Formula; Symmetry; System; Theory; Remark; Result
scandium indium nitride ScInN2; P4/mmm; uniaxial [001] strain of +0.75%; optB88-vdW; doubtful: the gap is so narrow that the bands may be inverted; mean electron mass 0.07 m_e
BaAl2TiO6; R32; -; SevenNet-l3i5 (machine-learned potential); without LO-TO splitting; top optical phonon 780 cm-1
Zn3CdSnSiO8; R3m; -; PBE0; -; computed smallest direct gap 3.563 eV
scandium aluminum nitride ScAlN2; P-6m2; -; rSCAN; -; mean electron mass 0.58 m_e